Calculated properties

Compound & Symmetry & Case & Method & Result & experiment \\
\hline
ordered Zr$_{0.5}$Hf$_{0.5}$N & #123 & - & GGA-PBE & density 10.39 g/cm³; mean distance to the nearest neighbour 2.281 Å; lattice constant a 3.229 Å; lattice constant c 4.563 Å; mean distance from the Hf site to its 6 nearest neighbours 2.283 Å & - \\
elemental selenium & #221 & - & GGA-PBE & density 5.778 g/cm³; mean distance to the nearest neighbour 2.831 Å; lattice constant a 2.831 Å; mean distance from the Se site to its 6 nearest neighbours 2.831 Å & a = 2.97 Å (α'-Se cubic); Se (hexagonal (metallic), P3121): density 4.79 g/cm³ \\
zinc telluride & #216 & (001)-plane biaxial strain: +2.25% & GGA-PBEsol & density 5.631 g/cm³; mean distance to the nearest neighbour 2.645 Å; shortest distance from Zn to its first shell of neighbours 2.645 Å; longest distance from Zn to its first shell of neighbours 2.645 Å; strain normal to the (001) plane -2.573 % & unstrained ZnTe (zincblende, F-43m): density 5.6 g/cm³ (300 K) \\
BiSbS2 & P3m1 & - & PBE+D3(BJ) & density 6.371 g/cm³; mean distance to the nearest neighbour 2.787 Å; lattice constant a 4.046 Å; lattice constant c 21.78 Å; mean distance from the S site to its first shell of neighbours 2.939 Å & - \\
Ta2ReMoS8 & Pmm2 & - & r2SCAN+D3(BJ) & density 6.747 g/cm³; mean distance to the nearest neighbour 2.420 Å; lattice constant a 3.273 Å; lattice constant b 12.05 Å; lattice constant c 5.621 Å; mean distance from the Re site to its 6 nearest neighbours 2.392 Å & - \\
L12 Ni3Fe & Pm-3m & +0.5% uniaxial strain along [001] & LDA & density 9.372 g/cm³; mean distance to the nearest neighbour 2.435 Å; shortest distance from Ni to its first shell of neighbours 2.435 Å; longest distance from Ni to its first shell of neighbours 2.443 Å; mean transverse strain -0.174 % & - \\
SnTe & P63/mmc & - & rev-vdW-DF2 & density 6.239 g/cm³; mean distance to the nearest neighbour 3.207 Å; lattice constant a 4.382 Å; lattice constant c 7.886 Å; shortest distance from Sn to another atom 3.207 Å & SnTe (Fm-3m): density 6.45 g/cm³ (298 K) \\
Na2LiScF6 & Fm-3m & - & GGA-PBEsol & density 2.843 g/cm³; mean distance to the nearest neighbour 2.136 Å; lattice constant a 7.910 Å; mean distance from the Li site to its 6 nearest neighbours 1.968 Å & - \\
Cd$_{2}$ClFO & #67 & - & GGA-PBE & density 4.133 g/cm³; mean distance to the nearest neighbour 2.312 Å; lattice constant a 6.039 Å; lattice constant b 13.06 Å; lattice constant c 6.014 Å; mean distance from the Cd site to its 4 nearest neighbours 2.321 Å & - \\
C$_{5}$Ge$_{3}$Pb$_{2}$Si$_{6}$ & #156 & - & GGA-PBE & density 5.494 g/cm³; mean distance to the nearest neighbour 2.114 Å; lattice constant a 3.217 Å; lattice constant c 29.03 Å; mean distance from the Pb site to its first shell of neighbours 2.321 Å & - \\
BC8 elemental tin & - & - & GGA-PBE & density 5.971 g/cm³; mean distance to the nearest neighbour 2.876 Å; lattice constant a 8.083 Å; mean distance from the Sn site to its 4 nearest neighbours 2.896 Å & Sn (white tin, I41/amd): density 7.3 g/cm³ (293 K) \\
ordered Mg$_{0.2}$Hg$_{0.8}$S & #82 & - & r²SCAN & density 6.463 g/cm³; mean distance to the nearest neighbour 2.507 Å; lattice constant a 9.289 Å; lattice constant c 5.878 Å; mean distance from the Hg site to its 4 nearest neighbours 2.570 Å & - \\
columbium & #229 & - & GGA-PBEsol & density 8.825 g/cm³; mean distance to the nearest neighbour 2.832 Å; lattice constant a 3.270 Å; mean distance from the Nb site to its 8 nearest neighbours 2.832 Å & density 8.56 g/cm³ (288 to 293 K), a = 3.3 Å (293 K, X-ray diffraction) \\
GeS$_{6}$Sr$_{2}$Zr & #164 & - & GGA-PBE & density 3.704 g/cm³; mean distance to the nearest neighbour 2.577 Å; lattice constant a 6.770 Å; lattice constant c 6.001 Å; mean distance from the Ge site to its 6 nearest neighbours 2.425 Å & - \\
GeO2 & P213 & - & LDA & density 3.817 g/cm³ & GeO2 (phase not stated): density 4.25 g/cm³ \\
AlGa$_{2}$O$_{6}$Sc & #146 & - & GGA-PBEsol & density 5.196 g/cm³; mean distance to the nearest neighbour 1.921 Å; lattice constant a 5.016 Å; lattice constant c 13.53 Å; mean distance from the Ga site to its 6 nearest neighbours 2.010 Å & - \\
Fe$_{4}$Ni & #166 & - & GGA-PBE & density 8.050 g/cm³; mean distance to the nearest neighbour 2.457 Å; lattice constant a 4.039 Å; lattice constant c 12.36 Å; mean distance from the Ni site to its 8 nearest neighbours 2.478 Å & - \\
CoFe$_{7}$Pt$_{8}$ & #65 & - & GGA-PBEsol & density 15.63 g/cm³; mean distance to the nearest neighbour 2.647 Å; lattice constant a 10.74 Å; lattice constant b 14.85 Å; lattice constant c 2.678 Å; mean distance from the Co site to its 12 nearest neighbours 2.653 Å & - \\
AlInPt & #216 & (001)-plane biaxial strain: +3.6% & GGA-PBEsol & density 9.308 g/cm³; mean distance to the nearest neighbour 2.696 Å; shortest distance from Pt to its first shell of neighbours 2.696 Å; longest distance from Pt to its first shell of neighbours 2.696 Å; strain normal to the (001) plane -4.013 % & - \\
CSi$_{7}$ & #215 & (001)-plane biaxial strain: -4.5% & r²SCAN & density 2.662 g/cm³; mean distance to the nearest neighbour 2.087 Å; shortest distance from C to its first shell of neighbours 1.968 Å; longest distance from C to its first shell of neighbours 1.968 Å; strain normal to the (001) plane 3.190 % & - \\
GeLi$_{6}$Pd$_{6}$SnZn$_{2}$ & #42 & - & LDA & density 7.579 g/cm³; mean distance to the nearest neighbour 2.562 Å; lattice constant a 8.480 Å; lattice constant b 11.07 Å; lattice constant c 9.359 Å; mean distance from the Pd site to its 12 nearest neighbours 2.685 Å & - \\
antifluorite dirubidium sulfide & #225 & (001)-plane biaxial strain: -2% & GGA-PBE & density 2.917 g/cm³; mean distance to the nearest neighbour 3.349 Å; shortest distance from Rb to its first shell of neighbours 3.349 Å; longest distance from Rb to its first shell of neighbours 3.349 Å; strain normal to the (001) plane 1.337 % & unstrained Rb2S (Fm-3m): density 2.91 g/cm³ (293 K) \\
La$_{2}$NbO$_{8}$V & #82 & - & GGA-PBEsol & density 5.603 g/cm³; mean distance to the nearest neighbour 1.902 Å; lattice constant a 5.284 Å; lattice constant c 11.67 Å; mean distance from the La site to its 8 nearest neighbours 2.495 Å & - \\
GePbCSn & P3m1 & - & GGA-PBEsol & density 7.734 g/cm³; mean distance to the nearest neighbour 2.351 Å; lattice constant a 3.455 Å; lattice constant c 8.526 Å; mean distance from the Pb site to its first shell of neighbours 2.359 Å & - \\